Calculated properties

ordered Sn1.5Si1.5Pb (space group #156) was studied in PBEsol+D3(BJ), where its volume per atom equals 29.6 Å3/atom. ordered CaS0.25Se0.75 (space group #47) was studied in DFT (r2SCAN), where its calculated density equals 3.512 g/cm^3, its mean NN distance equals 2.917 Å, its unit-cell parameter a equals 4.152 Å, its b lattice parameter equals 5.880 Å, its cell length c equals 8.313 Å and its Ca-site bond length averaged over the 6 nearest neighbours equals 2.939 Å. ordered MoAs0.5P0.5 (space group #44) was studied in DFT (r2SCAN), where its volume per atom equals 15.3 Å3/atom. Within HSE06+D3(BJ), C3W2 (space group #194) (using the W2N3 cell parameters) is found to have a N(E) within ~0.2 eV of E_F of 0.087 states/eV per atom.